{"formula": "half-Heusler ZnLiAs", "sg": "F-43m", "xc": "HSE06 + spin-orbit coupling", "undoped conductivity over relaxation time (900 K) [×10¹⁸ per Ω m s]": 0.00061}
{"formula": "wurtzite InSb", "sg": "P6_3mc", "xc": "r2SCAN + spin-orbit coupling", "remark": "The undoped crystal's own electrons and holes change the coefficient by 10 μV/K or more up to 10¹⁹ per cm³ at 300 K, up to 10¹⁹ at 600 K and up to 10¹⁹ at 900 K, and the second set's often at heavier doping and lower temperature too. Those values, of which some even have their sign reversed, hang on the gap, and on giving electrons and holes the same relaxation time. r2SCAN can close a real gap. HSE06 gives these bands a gap of 0.12 eV", "undoped carriers of each sign (300 K) [per cm³]": 2.8e+17, "undoped carriers of each sign (600 K) [per cm³]": 1.3e+18, "undoped carriers of each sign (900 K) [per cm³]": 4e+18}